Computed values

At the ωB97X-D3(BJ) level, the transition state for gas-phase ligand exchange between MoF$_6$ and GeH$_4$ to give MoHF$_5$ and GeH$_3$F (reaction path with 2S+1 = 1) shows a r_Mo–F (breaking bond) of 2.04 Å, a Mayer bond order for the Mo-F bond being cleaved of 0.55, a r_Ge–H (breaking bond) of 1.77 Å, a Mayer bond order for the Ge-H bond being cleaved of 0.31, a Mo···H separation in the nascent bond of 1.76 Å and a Mo–H Mayer bond order (forming bond) of 0.62.
According to ωB97X-D3(BJ), the gas-phase reaction MoOF4 + cyclo[CH2SiH2CH2SiH2] → MoO(CH2SiH2CH2SiH2F)F3 (second reactant: a molecular model of a carbosilane ring of two Si; surface modeled: a low-k organosilicate) (remark: the new group bends back onto the metal, which a surface may not allow) has a Mo···F distance for the cleaved bond in the product of 2.61 Å, a BO_Mayer(Mo–F) of the broken bond in the product of 0.13 and a Mayer bond order (MBO) of the newly formed Si–F bond in the product of 0.93.